According to r2SCAN+rVV10, one Ne atom on free-standing monolayer h-BN with a six-atom hole (one ring) whose 6 rim atoms each carry one H (at the top of the permeation barrier) has an absolute height relative to the sheet midplane of 0.11 Å, a distance to the centre of the defect measured parallel to the sheet of 0.13 Å, a Bader net charge Q_Ne of -0.04 e, a shortest guest–sheet Ne–H distance of 1.95 Å, a pore dilation (average lateral displacement of the closest sheet atoms away from the guest species) of 0.08 Å and a maximum atomic displacement in the sheet of 1.19 Å.
According to r2SCAN + a Boltzmann size-effect model, L12 TiRh3 (single-crystalline, specularity parameter p = 0, average over crystal orientations) (remark: not checked against measurements; its bulk resistivity comes from a calculation that missed its lab check) has a ρ_film (5 nm, 295 K) of 19.3 μΩ·cm, a ρ_film (10 nm, 295 K) of 15.6 μΩ·cm, a ρ_film (20 nm, 295 K) of 13.7 μΩ·cm and a ρ_film (50 nm, 295 K) of 12.6 μΩ·cm.